tetragonal Ti2Pt9Ga [P4/mmm] was studied in r2SCAN meta-GGA, where its ε′(633 nm) equals 17 and its optical dielectric constant (imaginary part, 633 nm) equals 39.
hexagonal Ti3NiAl3Si2 [P-62m] was studied in r2SCAN meta-GGA, where its ε′(633 nm) equals 6.0 and its optical dielectric constant (imaginary part, 633 nm) equals 18.
tetragonal La2Rh3AgSb4 [P-4m2] was studied in r2SCAN meta-GGA, where its ε′(633 nm) equals 3.8 and its optical dielectric constant (imaginary part, 633 nm) equals 12.
Within r2SCAN meta-GGA, tetragonal LaPdZnSi2 [I-4m2] is found to have an ε′(633 nm) of 3.4 and an optical dielectric constant (imaginary part, 633 nm) of 17.
LuNi2O4 [Fd-3m] was studied in r2SCAN+U, where its ε′(633 nm) equals 2.4 and its optical dielectric constant (imaginary part, 633 nm) equals 6.7.
Within r2SCAN meta-GGA, orthorhombic Cu4Au4Zn3 [Immm] is found to have an ε′(633 nm) of -16 and an optical dielectric constant (imaginary part, 633 nm) of 5.7.
rhombohedral ZnAlF6 [R-3] was studied in r2SCAN meta-GGA, where its ε′(633 nm) equals 0.32 and its optical dielectric constant (imaginary part, 633 nm) equals 0.94.
Within r2SCAN meta-GGA, tetragonal Rh2ZnGa2 [P4/mbm] is found to have an ε′(633 nm) of 1.4 and an optical dielectric constant (imaginary part, 633 nm) of 14.
tetragonal La2Cu2Al [P4/mbm] was studied in r2SCAN meta-GGA, where its ε′(633 nm) equals -1.8 and its optical dielectric constant (imaginary part, 633 nm) equals 16.
Within r2SCAN meta-GGA, cubic HfRuIrGa [F-43m] is found to have an ε′(633 nm) of 15 and an optical dielectric constant (imaginary part, 633 nm) of 26.
Within r2SCAN meta-GGA, Mg4Pt [Pbam] is found to have an ε′(633 nm) of -20 and an optical dielectric constant (imaginary part, 633 nm) of 14.
orthorhombic ZrTi2Mn [Immm] was studied in r2SCAN meta-GGA, where its ε′(633 nm) equals 5.1 and its optical dielectric constant (imaginary part, 633 nm) equals 33.
BaSrMgZn [P4mm] was studied in r2SCAN meta-GGA, where its ε′(633 nm) equals -4.2 and its optical dielectric constant (imaginary part, 633 nm) equals 12.
Within r2SCAN meta-GGA, orthorhombic La2Au2Si3 [Cmcm] is found to have an ε′(633 nm) of 1.8 and an optical dielectric constant (imaginary part, 633 nm) of 25.
tetragonal La2ScAl2 [P4/mbm] was studied in r2SCAN meta-GGA, where its ε′(633 nm) equals -0.58 and its optical dielectric constant (imaginary part, 633 nm) equals 15.
Within r2SCAN meta-GGA, orthorhombic RhPtZnGa [Pmmm] is found to have an ε′(633 nm) of -2.3 and an optical dielectric constant (imaginary part, 633 nm) of 17.
hexagonal Ca2Pt3Cu [P63/mmc] was studied in r2SCAN meta-GGA, where its ε′(633 nm) equals -1.3 and its optical dielectric constant (imaginary part, 633 nm) equals 19.
Within r2SCAN meta-GGA, tetragonal MgTiPdIn [P4mm] is found to have an ε′(633 nm) of 3.0 and an optical dielectric constant (imaginary part, 633 nm) of 21.
Within r2SCAN meta-GGA, tetragonal Ca2Au5Si [I4mm] is found to have an ε′(633 nm) of -9.4 and an optical dielectric constant (imaginary part, 633 nm) of 15.
Within r2SCAN meta-GGA, MoFeNiPt [I-4m2] is found to have an ε′(633 nm) of 0.54 and an optical dielectric constant (imaginary part, 633 nm) of 33.
Within r2SCAN meta-GGA, orthorhombic Nb14WRh [Cmmm] is found to have an ε′(633 nm) of -7.6 and an optical dielectric constant (imaginary part, 633 nm) of 25.
Within r2SCAN meta-GGA, HfFePt2 [I4/mmm] is found to have an ε′(633 nm) of 6.2 and an optical dielectric constant (imaginary part, 633 nm) of 26.
Ca2Rh5B2Bi [P4/mbm] was studied in r2SCAN meta-GGA, where its ε′(633 nm) equals 0.95 and its optical dielectric constant (imaginary part, 633 nm) equals 20.
monoclinic AgZnSb [C2/m] was studied in r2SCAN meta-GGA, where its ε′(633 nm) equals 16 and its optical dielectric constant (imaginary part, 633 nm) equals 21.